crystal	case	method	remark	result
am-In2O3	In atom (bonded to 5 O; 2.66 Å from the defect) at interstitial H (charge +1; as a hydroxyl; nearest metals In at 2.6 Å, In at 2.6 Å, In at 2.6 Å, In at 2.7 Å and In at 2.8 Å)	r²SCAN	such values missed their lab check, which had only other elements; a learned potential made the glass; the sign means little, as η is near 1	¹¹⁵In C_Q 221 MHz; asymmetry η_Q of the quadrupole coupling tensor 0.93
amorphous phase of In-Ga-Zn-O with 4:2:3 cation stoichiometry	In atom (bonded to 6 O; 3.46 Å from the defect) at an O vacancy holding one H (charge -1; as H on metal; the missing O was bonded to 1 In, 1 Ga and 2 Zn; nearest metals Zn at 1.6 Å, Ga at 1.7 Å, Zn at 2.0 Å, In at 2.6 Å and Zn at 3.2 Å)	r²SCAN	such values missed their lab check, which had only other elements; a learned potential made the glass; it may ionize in a larger cell; metals trap two of the electrons, and in HSE06 such forms are almost never as stable as charge +1	¹¹⁵In C_Q -164 MHz; asymmetry η_Q of the quadrupole coupling tensor 0.44
amorphous phase of In-Ga-Zn-O with 3:1:1 cation stoichiometry	In atom (bonded to 5 O; 3.88 Å from the defect) at an O vacancy (charge 0; the missing O was bonded to 2 In and 1 Ga; nearest metals In at 1.4 Å, Ga at 1.8 Å, In at 2.9 Å, In at 3.3 Å and Zn at 3.5 Å)	HSE06 on r2SCAN geometries	such values missed their lab check, which had only other elements; a learned potential made the glass; includes a lasting rearrangement of the glass	¹¹⁵In C_Q 319 MHz
amorphous phase of In-Ga-Zn-O with 2:3:1 cation stoichiometry	In atom (bonded to 5 O; to 6 O without the defect; 2.50 Å from the defect) at an O vacancy holding one H (charge +1; as H on metal; the missing O was bonded to 2 In and 2 Ga; nearest metals In at 2.1 Å, Ga at 2.2 Å, Ga at 2.4 Å, In at 2.5 Å and Zn at 2.9 Å)	HSE06 on r2SCAN geometries	such values missed their lab check, which had only other elements; a learned potential made the glass	¹¹⁵In C_Q -271 MHz
amorphous phase of In-Ga-Zn-O with 10:1:1 cation stoichiometry	In atom (bonded to 6 O; 2.64 Å from the defect) at interstitial H (charge +1; as a hydroxyl; nearest metals In at 2.4 Å, In at 2.6 Å, In at 2.7 Å, In at 2.8 Å and In at 3.1 Å)	HSE06 on r2SCAN geometries	such values missed their lab check, which had only other elements; a learned potential made the glass	¹¹⁵In C_Q 192 MHz
a-In-Ga-O (cation ratio In:Ga = 3:1)	In atom (with a share of the trapped electrons; neighbours O at 2.07, 2.13, 2.15 and 2.45 Å; nearest metal In at 2.91 Å; 2.76 Å from the defect) at interstitial H (charge -1; as a hydroxyl; nearest metals Ga at 2.7 Å, Ga at 2.7 Å, In at 2.8 Å, In at 2.8 Å and Ga at 3.2 Å)	LAK on r2SCAN geometries	such values missed their lab check, which had only other elements; a learned potential made the glass; metals trap two of the electrons, and in HSE06 such forms are almost never as stable as charge +1; includes a lasting rearrangement of the glass	¹¹⁵In C_Q 227 MHz; asymmetry η_Q of the quadrupole coupling tensor 0.72
a-In-Zn-O (cation ratio In:Zn = 2:1)	In atom (bonded to 5 O at 2.11 to 2.17 Å), defect-free, melt-quenched sample 7	r²SCAN	such values missed their lab check, which had only other elements; a learned potential made the glass	¹¹⁵In C_Q 181 MHz; asymmetry η_Q of the quadrupole coupling tensor 0.49
a-In-Zn-O (cation ratio In:Zn = 5:1)	In atom (bonded to 5 O; 3.91 Å from the defect) at interstitial H (charge -1; as a hydroxyl; nearest metals Zn at 2.2 Å, In at 2.3 Å, In at 2.6 Å, In at 2.8 Å and In at 3.4 Å)	LAK on r2SCAN geometries	such values missed their lab check, which had only other elements; a learned potential made the glass; it may ionize in a larger cell; metals trap two of the electrons, and in HSE06 such forms are almost never as stable as charge +1	¹¹⁵In C_Q -133 MHz
amorphous phase of In-Ga-Zn-O with 5:1:6 cation stoichiometry	In atom (bonded to 5 O; 2.31 Å from the defect) at an O vacancy (charge +2; the missing O was bonded to 1 In and 3 Zn; nearest metals Zn at 2.2 Å, In at 2.3 Å, Zn at 2.3 Å, Zn at 2.9 Å and Zn at 3.7 Å)	r²SCAN	such values missed their lab check, which had only other elements; a learned potential made the glass; includes a lasting rearrangement of the glass	¹¹⁵In C_Q -395 MHz; asymmetry η_Q of the quadrupole coupling tensor 0.51
a-In-Ga-O (cation ratio In:Ga = 2:1)	In atom (bonded to 5 O; 3.53 Å from the defect) at an O vacancy (charge +2; the missing O was bonded to 1 In and 2 Ga; nearest metals Ga at 2.1 Å, Ga at 2.2 Å, In at 2.3 Å, Ga at 3.2 Å and In at 3.5 Å)	HSE06 on r2SCAN geometries	such values missed their lab check, which had only other elements; a learned potential made the glass	¹¹⁵In C_Q 314 MHz
amorphous In-Ga oxide (In:Ga = 1:5)	In atom (bonded to 6 O; to 5 O without the defect; 3.61 Å from the defect) at an O vacancy holding one H (charge -1; as H on metal; the missing O was bonded to 3 Ga; nearest metals Ga at 1.6 Å, Ga at 1.8 Å, Ga at 2.5 Å, Ga at 3.4 Å and Ga at 3.6 Å)	LAK on r2SCAN geometries	such values missed their lab check, which had only other elements; a learned potential made the glass; metals trap two of the electrons, and in HSE06 such forms are almost never as stable as charge +1	¹¹⁵In C_Q 190 MHz
a-In-Zn-O (cation ratio In:Zn = 1:2)	In atom (bonded to 6 O; 2.98 Å from the defect) at interstitial H (charge -1; as H on metal; nearest metals Zn at 1.8 Å, In at 2.0 Å, Zn at 2.8 Å, Zn at 3.0 Å and In at 3.0 Å)	LAK on r2SCAN geometries	such values missed their lab check, which had only other elements; a learned potential made the glass; usually not the lowest form at this charge	¹¹⁵In C_Q -102 MHz
amorphous phase of In-Ga-Zn-O with 4:1:1 cation stoichiometry	In atom (bonded to 5 O; to 6 O without the defect; 3.47 Å from the defect) at interstitial H (charge -1; as H on metal; nearest metals In at 1.8 Å, In at 3.1 Å, In at 3.4 Å, In at 3.5 Å and In at 3.5 Å)	HSE06 on r2SCAN geometries	such values missed their lab check, which had only other elements; a learned potential made the glass; usually not the lowest form at this charge	¹¹⁵In C_Q 221 MHz
amorphous phase of In-Ga-Zn-O with 2:1:3 cation stoichiometry	In atom (bonded to 6 O; 3.59 Å from the defect) at an O vacancy holding one H (charge +1; as H on metal; the missing O was bonded to 2 In and 2 Zn; nearest metals Zn at 1.8 Å, In at 2.0 Å, In at 2.5 Å, Zn at 2.7 Å and In at 3.5 Å)	HSE06 on r2SCAN geometries	such values missed their lab check, which had only other elements; a learned potential made the glass	¹¹⁵In C_Q -171 MHz
a-In-Ga-O (cation ratio In:Ga = 1:2)	In atom (bonded to 6 O; 3.97 Å from the defect) at an O vacancy holding two H (charge +2; as one H on metal and a hydroxyl; the missing O was bonded to 3 Ga; nearest metals Ga at 1.8 Å, Ga at 2.3 Å, Ga at 2.7 Å, Ga at 3.0 Å and Ga at 3.0 Å)	LAK on r2SCAN geometries	such values missed their lab check, which had only other elements; a learned potential made the glass	¹¹⁵In C_Q 151 MHz
amorphous phase of In-Ga-Zn-O with 1:1:2 cation stoichiometry	In atom (bonded to 6 O; 3.23 Å from the defect) at an O vacancy with one H 2.1 Å away (charge -1; as H on metal; the missing O was bonded to 1 Ga and 3 Zn; the metals nearest to the vacant site are Ga at 1.5 Å, Zn at 1.7 Å, Zn at 1.8 Å, Zn at 2.0 Å and Zn at 3.3 Å)	r²SCAN	such values missed their lab check, which had only other elements; a learned potential made the glass; it may ionize in a larger cell; metals trap two of the electrons, and in HSE06 such forms are almost never as stable as charge +1	¹¹⁵In C_Q 127 MHz; asymmetry η_Q of the quadrupole coupling tensor 0.84
amorphous phase of In-Ga-Zn-O with 1:2:1 cation stoichiometry	In atom (bonded to 6 O; 2.79 Å from the defect) at an O vacancy holding two H (charge +2; as one H on metal and a hydroxyl; the missing O was bonded to 2 Ga and 1 Zn; nearest metals Ga at 1.6 Å, Zn at 2.7 Å, Ga at 2.8 Å, Ga at 2.8 Å and Ga at 3.1 Å)	LAK on r2SCAN geometries	such values missed their lab check, which had only other elements; a learned potential made the glass	¹¹⁵In C_Q -201 MHz
a-In-Ga-O (cation ratio In:Ga = 1:1)	In atom (bonded to 5 O at 2.00 to 2.34 Å), defect-free, melt-quenched sample 6	r²SCAN	such values missed their lab check, which had only other elements; a learned potential made the glass	¹¹⁵In C_Q -303 MHz; asymmetry η_Q of the quadrupole coupling tensor 0.67
amorphous phase of In-Ga-Zn-O with 3:2:1 cation stoichiometry	In atom (bonded to 5 O; 3.48 Å from the defect) at an O vacancy holding one H (charge -1; as H on metal; the missing O was bonded to 2 In, 1 Ga and 1 Zn; nearest metals Ga at 2.1 Å, In at 2.1 Å, Zn at 2.5 Å, In at 2.5 Å and In at 3.6 Å)	HSE06 on r2SCAN geometries	such values missed their lab check, which had only other elements; a learned potential made the glass; metals trap two of the electrons, and in HSE06 such forms are almost never as stable as charge +1; includes a lasting rearrangement of the glass	¹¹⁵In C_Q -194 MHz
amorphous In-Zn oxide (In:Zn = 1:1)	In atom (bonded to 5 O; 2.95 Å from the defect) at an O vacancy with one H 2.3 Å away (charge -1; as H on metal; the missing O was bonded to 1 In and 3 Zn; the metals nearest to the vacant site are In at 1.9 Å, Zn at 2.0 Å, Zn at 2.2 Å, Zn at 2.2 Å and In at 3.0 Å)	LAK on r2SCAN geometries	such values missed their lab check, which had only other elements; a learned potential made the glass; it may ionize in a larger cell; metals trap two of the electrons, and in HSE06 such forms are almost never as stable as charge +1	¹¹⁵In C_Q 268 MHz
amorphous In-Ga-Zn oxide (In:Ga:Zn = 1:3:6)	In atom (bonded to 6 O; 3.27 Å from the defect) at interstitial H (charge -1; as H on metal; nearest metals Zn at 1.6 Å, Zn at 1.8 Å, Ga at 2.5 Å, Zn at 3.1 Å and In at 3.2 Å)	LAK on r2SCAN geometries	such values missed their lab check, which had only other elements; a learned potential made the glass; usually not the lowest form at this charge	¹¹⁵In C_Q -113 MHz